Relaxed structures from a DFT study of Fe on Al's site at the Al core of the 30° Shockley partial in AlAs (F-43m)

They can include metastable forms and reference structures, such as a clean host or a free molecule. Learned potentials proposed many of the starting structures, and made any amorphous part.

The defect in the dipole's cell (Al287As288Fe, charge +1, net moment 4 μB), relaxed in r2SCAN:
576
Lattice="21.4726 -19.6914 0.9582 20.3661 19.6914 -0.876 0 0 16.0645" pbc="T T T"
As 12.512 9.417 -0.372
Al 14.847 10.235 -0.259
Al 28.767 10.236 -0.31
As 17.218 6.142 -0.202
As 24.184 6.131 -0.165
Al 19.542 6.952 -0.167
Al 26.493 6.952 -0.216
As 19.513 9.41 -0.187
As 26.463 9.406 -0.229
Al 21.834 10.223 -0.18
As 14.87 12.704 -0.243
As 21.834 12.682 -0.15
Al 17.205 13.515 -0.166
Al 24.148 13.498 -0.178
As 21.943 2.854 -0.081
Al 17.287 3.687 -0.131
Al 24.251 3.676 -0.099
As 17.266 15.978 -0.088
As 24.17 15.956 -0.106
Al 19.602 16.809 -0.058
Al 15.241 0.417 0.043
Al 22.068 0.399 0.044
As 12.996 -0.46 0.128
Al 26.896 -2.873 0.244
Al 13.016 -2.923 0.281
As 29.337 -6.961 0.392
As 31.683 -3.61 0.391
Al 10.744 -6.308 0.464
Al 31.664 -6.097 0.484
As 10.779 -3.897 0.469
As 8.401 -7.015 0.593
Al 6.102 -2.903 0.708
Al 34.035 -2.817 0.809
As 6.149 -0.43 0.847
Al 3.91 0.443 0.949
As 41.245 -0.417 1.036
Al 38.937 0.417 1.084
As 34.186 -0.366 1.169
As 4.237 2.886 1.201
Al 6.597 3.685 1.27
As 6.654 6.146 1.373
Al 34.536 3.758 1.467
As 34.584 6.204 1.506
As 32.231 3.022 1.642
Al 9 6.932 1.556
Al 11.345 10.26 1.613
As 11.441 2.819 1.666
As 13.707 6.139 1.712
Al 29.95 7.011 1.671
As 29.938 9.455 1.68
As 9.597 -0.615 1.755
Al 13.764 3.68 1.788
As 20.708 6.133 1.85
As 27.661 6.144 1.784
Al 23.025 6.947 1.843
Al 16.038 6.957 1.791
As 16.02 9.419 1.761
As 22.993 9.404 1.826
Al 18.348 10.232 1.817
Al 25.306 10.218 1.788
As 18.361 12.694 1.844
As 25.298 12.674 1.814
As 18.46 2.862 1.9
As 25.418 2.857 1.914
Al 20.777 3.676 1.917
Al 27.717 3.686 1.853
Al 20.685 13.511 1.865
As 20.735 15.973 1.943
Al 23.056 16.804 1.926
As 30.067 -0.436 1.963
Al 25.548 0.401 2.043
As 16.31 -0.414 2.107
As 23.248 -0.425 2.06
Al 11.787 0.404 2.055
Al 18.614 0.409 2.065
As 18.75 -16.816 2.188
Al 21.071 -15.986 2.156
As 21.141 -13.527 2.24
As 21.077 -3.693 2.187
Al 16.44 -2.87 2.213
Al 23.393 -2.879 2.196
Al 16.527 -12.685 2.301
Al 23.465 -12.709 2.252
As 16.53 -10.232 2.329
As 23.489 -10.249 2.282
Al 18.845 -9.419 2.284
Al 25.816 -9.436 2.328
As 18.821 -6.963 2.269
As 25.808 -6.975 2.302
Al 21.137 -6.149 2.254
As 14.141 -3.705 2.309
As 28.091 -3.697 2.287
Al 30.411 -2.842 2.326
Al 32.202 0.666 2.292
Al 14.181 -6.164 2.35
Al 28.135 -6.156 2.375
Al 9.564 -3.016 2.395
As 30.495 -10.281 2.472
Al 11.894 -9.448 2.464
As 11.88 -7.002 2.495
As 32.837 -6.95 2.519
Al 7.24 -6.209 2.614
Al 35.18 -6.159 2.717
As 7.254 -3.758 2.666
Al 7.5 0.414 2.733
As 35.235 -3.694 2.793
Al 37.59 -2.883 2.889
As 2.83 -0.422 2.96
Al 0.536 0.421 3.007
As 37.809 -0.428 3.084
Al 35.513 0.384 3.16
As 7.819 2.824 3.264
As 35.664 2.861 3.426
Al 33.432 7.003 3.536
Al 10.189 3.591 3.607
As 10.181 6.074 3.593
As 12.512 9.416 3.644
Al 31.142 3.825 3.691
As 31.106 6.256 3.672
Al 12.511 6.939 3.697
Al 28.78 10.241 3.707
As 14.944 2.857 3.836
As 28.891 2.858 3.847
As 17.211 6.135 3.814
Al 19.537 6.951 3.849
Al 26.503 6.958 3.797
As 19.513 9.411 3.827
As 26.472 9.414 3.786
Al 14.846 10.233 3.759
Al 21.835 10.228 3.835
As 14.867 12.7 3.778
Al 24.161 13.51 3.836
As 21.953 2.857 3.935
Al 17.276 3.677 3.888
Al 24.259 3.677 3.916
As 24.194 6.134 3.851
As 21.844 12.69 3.863
Al 17.201 13.511 3.855
As 17.257 15.973 3.94
As 24.215 15.975 3.906
Al 28.994 0.383 4.012
Al 19.589 16.804 3.964
As 19.802 -0.418 4.069
As 26.695 -0.425 4.078
Al 15.085 0.409 4.081
Al 22.102 0.403 4.062
As 22.218 -16.811 4.157
Al 17.6 -15.988 4.213
Al 24.551 -15.983 4.172
As 17.609 -3.694 4.217
As 24.574 -3.699 4.224
Al 19.915 -2.873 4.188
As 12.748 -0.428 4.192
As 17.669 -13.525 4.292
As 24.626 -13.524 4.262
Al 19.985 -12.703 4.256
Al 26.96 -12.71 4.329
As 20.001 -10.242 4.289
As 26.994 -10.245 4.349
Al 15.376 -9.424 4.349
Al 22.322 -9.427 4.287
As 15.355 -6.972 4.342
As 22.305 -6.968 4.27
Al 24.629 -6.157 4.297
Al 17.663 -6.15 4.279
Al 12.957 -2.882 4.301
Al 26.894 -2.875 4.263
As 13.07 -10.249 4.439
As 29.344 -6.952 4.405
As 31.704 -3.593 4.393
Al 29.33 -9.43 4.456
Al 10.689 -6.148 4.488
Al 31.672 -6.086 4.493
As 10.645 -3.658 4.5
As 8.395 -6.997 4.61
Al 6.172 -2.9 4.718
Al 34.083 -2.857 4.808
As 6.431 -0.433 4.811
Al 4.089 0.413 4.931
Al 32.288 0.665 4.893
As 41.214 -0.423 5.075
Al 38.924 0.418 5.131
As 34.431 -0.444 5.209
As 4.265 2.87 5.205
Al 6.614 3.675 5.268
As 6.663 6.14 5.377
Al 34.574 3.767 5.46
As 34.598 6.21 5.523
Al 9.004 6.933 5.565
Al 11.345 10.263 5.627
As 11.396 2.789 5.706
As 32.293 2.992 5.666
As 13.694 6.12 5.731
Al 29.956 7.006 5.702
As 29.94 9.45 5.704
Al 13.74 3.654 5.813
Al 27.722 3.686 5.84
As 27.664 6.144 5.799
Al 16.029 6.944 5.807
As 16.017 9.407 5.777
As 22.99 9.404 5.84
Al 18.347 10.224 5.832
Al 25.304 10.216 5.802
As 25.292 12.67 5.833
As 18.463 2.863 5.912
As 25.424 2.857 5.93
Al 20.779 3.678 5.928
As 20.708 6.134 5.863
Al 23.024 6.948 5.854
As 18.365 12.686 5.858
Al 20.688 13.508 5.878
Al 23.064 16.808 5.929
As 30.301 -0.362 6.01
Al 18.624 0.41 6.048
As 20.744 15.97 5.951
As 16.327 -0.42 6.059
As 23.258 -0.422 6.094
Al 25.562 0.402 6.078
As 18.747 -16.812 6.205
Al 21.067 -15.981 6.174
As 21.081 -3.69 6.211
Al 16.439 -2.875 6.212
Al 23.397 -2.877 6.216
As 21.14 -13.522 6.256
Al 16.539 -12.679 6.315
Al 23.464 -12.698 6.269
As 23.492 -10.238 6.298
Al 18.849 -9.416 6.303
Al 25.821 -9.425 6.346
As 18.823 -6.959 6.291
As 25.82 -6.961 6.318
Al 14.185 -6.169 6.349
Al 21.14 -6.147 6.274
As 14.141 -3.713 6.286
As 28.126 -3.672 6.296
Al 30.451 -2.801 6.33
Al 11.657 0.39 6.273
As 16.535 -10.227 6.35
Al 11.894 -9.453 6.447
As 11.883 -7.008 6.442
Al 28.15 -6.138 6.388
As 30.496 -10.28 6.485
As 32.835 -6.946 6.535
Al 7.234 -6.218 6.64
Al 9.535 -3.012 6.632
Al 35.18 -6.167 6.743
As 7.23 -3.772 6.719
As 35.234 -3.702 6.83
Al 37.585 -2.88 6.917
As 2.872 -0.416 6.909
Al 0.576 0.422 6.983
Al 7.365 0.439 6.955
As 37.786 -0.419 7.145
Al 35.504 0.457 7.219
As 9.538 -0.606 7.254
As 7.779 2.858 7.3
As 35.677 2.905 7.453
Al 33.434 7.012 7.547
Al 10.165 3.608 7.636
As 10.172 6.086 7.611
Al 31.139 3.741 7.683
As 31.127 6.193 7.688
Al 12.507 6.941 7.713
As 12.512 9.417 7.658
Al 28.768 10.235 7.721
As 14.966 2.859 7.848
As 17.216 6.143 7.83
Al 26.494 6.95 7.809
As 19.512 9.411 7.845
As 26.463 9.405 7.801
Al 14.85 10.224 7.776
As 14.877 12.689 7.794
As 21.946 2.856 7.95
As 28.871 2.886 7.866
Al 17.285 3.688 7.899
Al 24.254 3.677 7.926
As 24.185 6.133 7.865
Al 19.54 6.953 7.863
Al 21.832 10.224 7.851
As 21.832 12.683 7.881
Al 17.21 13.505 7.869
Al 24.147 13.499 7.853
As 17.276 15.968 7.95
As 24.168 15.958 7.926
Al 29.091 0.446 7.987
Al 19.611 16.804 7.979
As 19.765 -0.414 8.088
As 26.786 -0.412 8.086
Al 15.238 0.417 8.075
Al 22.074 0.401 8.077
As 22.231 -16.81 8.164
Al 17.624 -15.976 8.237
Al 24.563 -15.983 8.176
As 17.592 -3.687 8.235
As 24.593 -3.688 8.239
Al 19.903 -2.869 8.203
As 12.993 -0.46 8.159
As 17.678 -13.517 8.31
As 24.631 -13.524 8.269
Al 19.993 -12.697 8.275
Al 26.967 -12.719 8.339
As 20.009 -10.238 8.305
Al 22.329 -9.421 8.305
As 22.316 -6.962 8.286
Al 17.653 -6.145 8.297
Al 24.64 -6.148 8.312
Al 13.015 -2.923 8.313
Al 26.918 -2.868 8.272
As 26.997 -10.25 8.363
Al 15.367 -9.419 8.366
As 15.339 -6.963 8.361
As 29.341 -6.954 8.421
As 31.688 -3.599 8.417
As 13.051 -10.228 8.456
Al 29.33 -9.433 8.471
Al 10.743 -6.307 8.495
Al 31.669 -6.093 8.513
As 10.778 -3.896 8.501
As 8.401 -7.015 8.624
Al 6.101 -2.901 8.739
Al 34.052 -2.866 8.83
As 6.148 -0.428 8.879
Al 3.91 0.444 8.983
As 41.29 -0.424 9.08
Al 39 0.418 9.13
As 34.293 -0.405 9.189
As 4.236 2.887 9.232
Al 6.597 3.685 9.302
As 6.653 6.146 9.405
Al 34.593 3.774 9.498
As 34.595 6.214 9.538
Al 8.999 6.931 9.588
Al 11.345 10.257 9.644
As 11.44 2.819 9.698
As 32.28 3.027 9.729
As 13.706 6.139 9.744
Al 29.952 7.009 9.694
As 29.939 9.453 9.71
As 9.596 -0.614 9.786
Al 13.763 3.68 9.819
As 27.66 6.15 9.813
Al 16.038 6.954 9.825
As 16.02 9.415 9.798
Al 25.304 10.22 9.817
As 25.297 12.675 9.844
As 18.457 2.862 9.93
As 25.416 2.858 9.94
Al 20.774 3.678 9.944
Al 27.709 3.695 9.876
As 20.705 6.134 9.88
Al 23.021 6.949 9.871
As 22.991 9.406 9.856
Al 18.349 10.228 9.851
As 18.363 12.689 9.881
Al 20.687 13.508 9.9
As 20.739 15.969 9.981
Al 23.059 16.803 9.962
As 16.306 -0.414 10.137
As 23.267 -0.42 10.087
As 30.177 -0.409 10.1
Al 11.786 0.404 10.087
Al 18.609 0.41 10.093
Al 25.573 0.405 10.064
As 18.77 -16.812 10.222
Al 21.086 -15.981 10.189
As 21.083 -3.689 10.218
Al 16.438 -2.87 10.244
Al 23.4 -2.875 10.225
Al 32.338 0.656 10.168
As 21.148 -13.522 10.273
Al 16.541 -12.679 10.332
Al 23.472 -12.704 10.284
As 23.494 -10.242 10.315
Al 18.85 -9.415 10.316
As 18.825 -6.959 10.301
As 25.817 -6.966 10.335
Al 21.142 -6.146 10.285
As 14.14 -3.705 10.34
As 28.113 -3.681 10.321
As 16.535 -10.227 10.361
Al 25.822 -9.429 10.36
Al 14.181 -6.163 10.381
Al 28.146 -6.148 10.407
Al 9.563 -3.015 10.427
Al 30.446 -2.859 10.382
As 30.494 -10.281 10.504
Al 11.893 -9.447 10.494
As 11.88 -7.001 10.527
As 32.836 -6.953 10.552
Al 7.239 -6.206 10.643
As 7.253 -3.756 10.697
Al 35.183 -6.176 10.75
As 35.241 -3.712 10.826
Al 7.499 0.415 10.766
Al 37.597 -2.897 10.923
As 2.841 -0.423 11.001
As 37.847 -0.44 11.116
Al 0.552 0.421 11.055
Al 35.586 0.419 11.161
As 7.819 2.824 11.296
As 35.698 2.879 11.465
Al 10.188 3.59 11.639
As 10.181 6.074 11.625
Al 33.436 7.006 11.567
Al 31.105 3.836 11.731
As 31.105 6.261 11.701
Al 12.511 6.937 11.73
As 12.512 9.414 11.676
Al 28.777 10.247 11.732
As 17.211 6.134 11.848
Al 26.496 6.964 11.824
As 26.469 9.418 11.815
Al 14.846 10.232 11.795
As 14.866 12.7 11.817
As 14.944 2.857 11.868
As 28.861 2.881 11.884
Al 17.276 3.676 11.92
Al 24.25 3.681 11.94
As 24.189 6.137 11.878
Al 19.537 6.949 11.882
As 19.514 9.409 11.861
Al 21.835 10.226 11.868
As 21.845 12.688 11.897
Al 17.202 13.508 11.89
Al 24.163 13.509 11.869
As 24.217 15.973 11.94
As 21.946 2.858 11.962
As 17.256 15.97 11.978
Al 19.59 16.802 12
As 19.797 -0.418 12.093
As 26.702 -0.422 12.108
Al 15.084 0.409 12.112
Al 22.095 0.404 12.079
Al 28.987 0.421 12.089
As 22.224 -16.81 12.194
Al 17.635 -15.976 12.249
Al 24.555 -15.983 12.207
As 17.608 -3.694 12.248
Al 19.915 -2.873 12.217
As 12.747 -0.428 12.223
As 17.678 -13.516 12.326
As 24.627 -13.524 12.296
Al 19.994 -12.697 12.289
As 20.005 -10.238 12.321
Al 22.326 -9.423 12.319
As 22.308 -6.964 12.302
Al 24.633 -6.154 12.329
Al 17.663 -6.15 12.311
As 24.579 -3.695 12.256
Al 12.957 -2.882 12.333
Al 26.901 -2.874 12.297
Al 26.96 -12.711 12.362
As 26.993 -10.246 12.382
Al 15.377 -9.423 12.381
As 15.354 -6.972 12.373
As 29.338 -6.958 12.44
As 31.691 -3.619 12.448
As 13.069 -10.247 12.47
Al 29.328 -9.435 12.489
Al 10.688 -6.147 12.519
Al 31.668 -6.108 12.533
As 10.644 -3.657 12.532
As 8.394 -6.993 12.639
Al 6.174 -2.9 12.752
Al 34.058 -2.875 12.818
As 6.435 -0.434 12.846
Al 4.095 0.412 12.971
As 34.321 -0.414 13.083
As 41.208 -0.424 13.115
Al 38.918 0.42 13.178
As 4.267 2.869 13.241
Fe 32.226 0.677 13.268
Al 6.615 3.675 13.302
As 6.663 6.139 13.41
Al 34.575 3.772 13.492
As 34.593 6.214 13.555
Al 9.004 6.931 13.598
As 11.397 2.789 13.739
As 32.269 3.021 13.69
Al 29.943 7.022 13.728
As 29.935 9.462 13.729
Al 11.346 10.259 13.662
Al 13.741 3.654 13.846
As 13.695 6.12 13.764
As 27.652 6.157 13.829
Al 16.03 6.945 13.841
As 16.018 9.408 13.812
Al 25.304 10.215 13.835
As 18.463 2.862 13.944
Al 27.692 3.703 13.883
As 20.708 6.133 13.896
Al 23.024 6.947 13.888
As 22.991 9.403 13.873
Al 18.348 10.224 13.866
As 18.365 12.686 13.893
As 25.293 12.669 13.866
Al 20.689 13.507 13.911
As 25.402 2.859 13.956
Al 20.779 3.677 13.961
As 20.744 15.969 13.986
Al 23.064 16.807 13.963
As 16.327 -0.421 14.09
As 23.23 -0.426 14.111
As 30.222 -0.387 14.081
Al 18.624 0.409 14.077
Al 25.523 0.404 14.093
As 18.752 -16.813 14.248
Al 21.072 -15.982 14.212
As 21.076 -3.693 14.241
Al 16.439 -2.876 14.244
Al 23.391 -2.879 14.245
As 21.14 -13.523 14.291
Al 16.538 -12.679 14.349
Al 23.463 -12.7 14.302
As 23.49 -10.241 14.331
Al 18.848 -9.417 14.335
As 18.821 -6.961 14.323
Al 21.138 -6.149 14.305
As 14.141 -3.713 14.318
As 28.109 -3.684 14.336
Al 11.658 0.39 14.306
As 16.533 -10.227 14.383
Al 25.819 -9.43 14.379
As 25.813 -6.968 14.352
Al 14.185 -6.169 14.381
Al 28.143 -6.149 14.425
Al 30.433 -2.828 14.39
As 30.496 -10.282 14.518
Al 11.893 -9.451 14.479
As 11.882 -7.007 14.473
As 32.834 -6.953 14.572
Al 7.235 -6.219 14.673
Al 9.536 -3.012 14.665
Al 35.171 -6.147 14.771
As 7.231 -3.772 14.752
As 35.21 -3.672 14.86
Al 37.567 -2.874 14.944
As 2.867 -0.417 14.944
Al 0.569 0.42 15.021
Al 7.368 0.439 14.989
As 37.691 -0.406 15.147
Al 35.377 0.461 15.239
As 9.541 -0.606 15.288
As 7.781 2.858 15.334
As 35.649 2.902 15.486
As 10.174 6.087 15.644
Al 33.424 7.011 15.585
Al 10.166 3.608 15.67
Al 31.099 3.773 15.721
As 31.107 6.22 15.708
Al 12.508 6.941 15.746
As 14.968 2.859 15.881
As 28.841 2.882 15.885
Al 28.976 0.431 16.017
As 19.76 -0.416 16.12
As 26.693 -0.422 16.101
As 22.23 -16.812 16.202
Al 24.563 -15.985 16.211
Al 19.901 -2.872 16.235
Al 17.603 -15.982 16.269
As 17.668 -13.522 16.344
As 24.629 -13.526 16.303
Al 19.985 -12.702 16.308
As 20.003 -10.243 16.338
Al 22.323 -9.427 16.337
As 22.307 -6.968 16.319
Al 24.63 -6.156 16.345
Al 17.651 -6.147 16.329
As 17.59 -3.689 16.267
As 24.576 -3.698 16.271
Al 26.965 -12.722 16.372
As 26.994 -10.254 16.396
Al 15.364 -9.42 16.399
As 15.338 -6.964 16.393
As 13.048 -10.228 16.488
Al 29.328 -9.437 16.504
